DFT results

Crystal & Symmetry & Case & Functional & Remark & Specific surface energy [J/m^2] \\
\hline
YNi4Ga2Al & R-3m & (11-20) surface plane, thickness t = 8.0 Å & DFT-r2SCAN & - & 1.7 \\
InAlS2 & Ima2 & (010) surface, 18.0 Å film & PET-MAD-S 1.6 (machine-learned potential) & - & 0.4 \\
WSTe & F-43m & (001) surface, 10.2 Å film & DFT-HSE06 & doubtful: it includes the strain energy of another functional's geometry & 0.4 \\
VHfTaC3 & I4mm & (100) surface plane, thickness t = 6.3 Å & HISS+SOC & doubtful: it includes the strain energy of another functional's geometry & 3.4 \\
V3Fe2 & P4/mmm & (110) surface plane, thickness t = 4.1 Å & DFT-PBEsol & - & 2.7 \\
Ta4Mo3 & R-3m & (0001) surface plane, thickness t = 13.1 Å & DFT-r2SCAN & - & 3.0 \\
MgRhSb & F-43m & (110) surface plane, thickness t = 8.7 Å & r²SCAN+SOC & doubtful: it includes the strain energy of another functional's geometry & 1.0 \\
CaTl2Br4 & C2/m & (100) surface plane, thickness t = 12.2 Å & r²SCAN+SOC & doubtful: it includes the strain energy of another functional's geometry & 0.1 \\
In2Al2AsSb3 & P1 & (010) surface, 6.6 Å film & DFT-PBEsol & - & 0.6 \\
Ni2Au3CuSn6 & P-31m & (11-20) surface, 7.2 Å film & SevenNet-0 (machine-learned potential) & - & 0.5 \\
Ca2SiS4 & Fddd & (001) surface, 11.2 Å film & r²SCAN+D3(BJ)-ATM & - & 0.5 \\
ScBiS3 & P21/m & (100) surface plane, thickness t = 12.2 Å & DFT-r2SCAN & - & 0.6 \\